ωB97X-D3(BJ) run on intermediate in the gas-phase ligand metathesis Zr(CH3)2Cl2 + Al(CH3)3 → Zr(CH3)3Cl + Al(CH3)2Cl, spin singlet, original and newly formed bonds coexisting finished: interatomic distance R(Zr-Cl) for the bond cleaved during the reaction = 2.61 Å, Mayer bond index of the Zr-Cl bond that the reaction cleaves = 0.52, interatomic distance R(Al-C) for the bond cleaved during the reaction = 2.01 Å, Mayer bond index of the Al-C bond that the reaction cleaves = 0.81, Zr–C distance (bond formed in the reaction) = 2.66 Å, Zr-C MBO (bond formed on reaction) = 0.33